Calculated properties

gaseous CoCp(NCMe)⁺, quartet, rearranged, cation of: (acetonitrile)(cyclopentadienyl)cobalt; ωB97X-D3(BJ); shortest Co-C distance: 2.124 Å; Co-N distance: 1.961 Å
gaseous CoCp(CO)(OH2)⁺, doublet, cation of: aqua(carbonyl)(cyclopentadienyl)cobalt; ωB97X-D3(BJ); shortest Co-C distance (center to ligand): 1.850 Å; longest Co-C distance (center to ligand): 2.132 Å; Co-O distance (center to ligand): 1.966 Å; C-Co-Cp angle: 125 degrees; C-Co-O angle: 100 degrees; Cp-Co-O angle: 135 degrees